Computed values

Task: estimate the DD-PBE0 on HSE06 geometries result for the (Sn_Hf + v_O) complex in monoclinic hafnia [#14] (charge +1, spin 1/2, on the O site with 3 Hf at a mean 2.08 Å, about C1 symmetry, nucleus: O with 3 Hf at 2.12 to 2.23 Å and 1 Sn at 2.27 Å, 2.27 Å from the atom with the most spin) (remark: this charge is never the stable one).
Answer: Fermi contact hyperfine coupling a_iso of ¹⁷O -37.9 MHz, ¹⁷O anisotropic HFCC A_aniso (A∥ = A_iso + 2A_aniso) -6.97 MHz, ¹⁷O quadrupolar coupling constant CQ -1.96 MHz and N↑ − N↓ in the atom's Voronoi cell 0.053 electrons

Q: What does PBEsol on HSE06 geometries give for N on O's site next to a vacancy of O in wurtzite ZnO [P63mc] (charge +2, spin 1/2, about Cs symmetry, nucleus: O with 4 Zn at 1.89 to 2.01 Å, 3.24 Å from the atom with the most spin, mean of 2 alike)?
A: The Fermi contact hyperfine coupling a_iso of ¹⁷O is -0.03 MHz, the ¹⁷O anisotropic HFCC A_aniso (A∥ = A_iso + 2A_aniso) is -3.44 MHz, the ¹⁷O quadrupolar coupling constant CQ is -1.07 MHz and the N↑ − N↓ in the atom's Voronoi cell is 0.018 electrons.

Q: What does r2SCAN on HSE06 geometries give for a H_i center in low quartz (silica) (charge 0, spin 1/2, about C2 symmetry, nucleus: O with 2 Si at 1.61 to 1.62 Å, 2.42 Å from the atom with the most spin, mean of 2 alike) (remark: this charge is never the stable one; in a test radical the isotropic part was over 25% off the all-electron value)?
A: The Fermi contact hyperfine coupling a_iso of ¹⁷O is -10.5 MHz and the ¹⁷O anisotropic HFCC A_aniso (A∥ = A_iso + 2A_aniso) is -5.24 MHz.

Q: What does HSE06 give for a N_O center in alpha-aluminum oxide [#167] (charge 0, spin 1/2, about C2 symmetry, nucleus: O with 4 Al at 1.85 to 1.97 Å, 2.86 Å from the atom with the most spin, mean of 2 alike)?
A: The Fermi contact hyperfine coupling a_iso of ¹⁷O is -0.52 MHz, the ¹⁷O anisotropic HFCC A_aniso (A∥ = A_iso + 2A_aniso) is -0.93 MHz, the ¹⁷O quadrupolar coupling constant CQ is 2.48 MHz, the nuclear quadrupole coupling asymmetry η is 0.41, the N↑ − N↓ in the atom's Voronoi cell is 0.003 electrons and the site-projected net spin of p character (PAW sphere) is 0.003 electrons.

Task: estimate the r2SCAN on HSE06 geometries result for As on O's site in monoclinic ZrO2 [P21/c] (charge 0, spin 1/2, on the O site with 3 Zr at a mean 2.09 Å, about C1 symmetry, nucleus: O with 3 Zr at 2.03 to 2.29 Å, 2.62 Å from the atom with the most spin) (remark: this charge is never the stable one; in a test radical the isotropic part was over 25% off the all-electron value).
Answer: Fermi contact hyperfine coupling a_iso of ¹⁷O -24.7 MHz and ¹⁷O anisotropic HFCC A_aniso (A∥ = A_iso + 2A_aniso) -12.0 MHz

Q: What does r2SCAN on HSE06 geometries give for a C_O center in β-gallium(III) oxide (charge +1, spin 1/2, on the O site with 3 Ga at a mean 1.87 Å, about Cs symmetry, nucleus: O with 1 C at 1.45 Å and 2 Ga at 1.99 to 2.00 Å, 1.45 Å from the atom with the most spin) (remark: this charge is never the stable one; in a test radical the isotropic part was over 25% off the all-electron value)?
A: The Fermi contact hyperfine coupling a_iso of ¹⁷O is -15.4 MHz and the ¹⁷O anisotropic HFCC A_aniso (A∥ = A_iso + 2A_aniso) is -10.9 MHz.